First-principles data

- triclinic Cd16Ga16N16O15Te [P1]: HSE06 hybrid DFT calculated band gap with spin-orbit coupling 1.22 eV, density 6.61 g/cm³, energy above competing phases 154 meV/atom
- BaLa2MnO5 [I4/mcm], (102) surface: r2SCAN meta-GGA (remark: on (102), next to Mn) energy of H2's fragments side by side in r2SCAN 0.28 eV
- tetragonal C5F3Sc8 [P-4m2]: DFT (PBEsol) volume 12 Å³/atom
- monoclinic HfTe4 [P21/m]: r2SCAN+D4 volume 34 Å³/atom
- rhombohedral CaCdSe2 [R-3m], (10-14) face: r2SCAN+rVV10 ionization energy 5.2 eV
- MgGaGeN3 [Cm]: r2SCAN meta-GGA volume 12 Å³/atom
- rhombohedral Ba5Ca3Te8 [R-3m]: r2SCAN+rVV10 shear modulus 21 GPa, Young's modulus 52 GPa
- monoclinic N6Th3Y2 [C2/m]: r2SCAN meta-GGA calculated least direct gap 1.62 eV
- rhombohedral Cl6MgRb4 [R-3c]: TDDFT on the F centre (PBE0, in an embedded cluster) mean energy of the F centre's absorption band by TDDFT 2.57 eV, photon energy of the lowest part of the F centre's band by TDDFT 2.29 eV, splitting of the F centre's band by TDDFT 0.59 eV
- monoclinic Al2H2Ni13O32Zn15 [Cm]: r2SCAN+U net magnetic moment 0.0 μB/atom
- trigonal GeTe2Ti2 [P-3c1]: HSE06 hybrid DFT calculated band gap 0.0 eV
- RbHf2Zr3N6 [P-3m1]: r2SCAN meta-GGA density 8.36 g/cm³, energy above competing phases 20 meV/atom, cohesive energy 6.67 eV/atom, states at Fermi level 0.23 per eV per atom
- tetragonal AlCe4O16Si3 [P-4m2]: r2SCAN meta-GGA (remark: the magnetic order is undecided) net magnetic moment 0.0 μB/atom
- monoclinic Cl29Hf24Rb5 [C2/m]: r2SCAN+rVV10 net magnetic moment 0.0 μB/atom
- cubic Bi4Cu3La3 [I-43d]: HSE06 hybrid DFT calculated least direct gap 0.58 eV, calculated band gap with spin-orbit coupling 0.25 eV
- tetragonal LaPd5Si2Y [P4/mmm]: r2SCAN meta-GGA density 8.46 g/cm³, energy above competing phases 3 meV/atom, cohesive energy 5.16 eV/atom, states at Fermi level 0.39 per eV per atom
- TbSiSe3 [R-3]: HSE06 hybrid DFT (remark: 4f levels left out) calculated least direct gap 2.22 eV, calculated band gap with spin-orbit coupling 2.16 eV
- rhombohedral GeO6Sn3 [R3]: HSE06 hybrid DFT calculated band gap 3.4 eV
- AcNiIrInGa [P4/nmm], (112) surface: r2SCAN meta-GGA (remark: on (112), C next to Ac and Ni, H to Ni) energy of CH4's fragments side by side in r2SCAN 0.53 eV
- hexagonal ClEu3F6 [P63/m], interstitial He (He_i): r2SCAN meta-GGA binding energy of one added He atom -0.07 eV, volume that one added He atom takes up 1.8 Å³, change of the cell's net moment with one He atom added 0.00 μB
- tetragonal AgBiOS [P4/nmm]: r2SCAN meta-GGA formation energy -0.7 eV/atom
- orthorhombic Al2LiRh [Cmme], (110) face: DFT (PBEsol) surface energy 1.3 J/m2
- hexagonal Ga4SeTe3 [P63/mmc]: r2SCAN+rVV10 bulk modulus 27 GPa
- orthorhombic AlClO [Pmmn]: HSE06 hybrid DFT calculated band gap 7.4 eV
- orthorhombic As2Be2Sr [Pnma]: HSE06 hybrid DFT calculated least direct gap 0.94 eV, calculated band gap with spin-orbit coupling 0.88 eV
- hexagonal MgN18Si16SnTi36 [P-6m2]: r2SCAN meta-GGA volume 12 Å³/atom
- VW8O25 [P-1]: r2SCAN meta-GGA (remark: the magnetic order is undecided) net magnetic moment 0.0 μB/atom
- monoclinic BPd6 [C2/c]: r2SCAN+rVV10 volume 14 Å³/atom
- MnCr2N3 [P6322]: r2SCAN meta-GGA bulk modulus 249 GPa
- cubic La2O4Sr [Fd-3m], interstitial Ni (Ni_i): the study of a defect (r2SCAN, against HSE06's band edges) defect's formation energy in mid-gap, under the growth that favours it 2.05 eV, mid-gap cost of interstitial Ni from its element 2.05 eV
- monoclinic Si5Te2Ti9 [P21/c]: r2SCAN meta-GGA density 5.20 g/cm³, energy above competing phases 28 meV/atom, cohesive energy 5.17 eV/atom, states at Fermi level 0.59 per eV per atom
- orthorhombic CaCuGa [Pnma]: DFT (PBEsol) volume 19 Å³/atom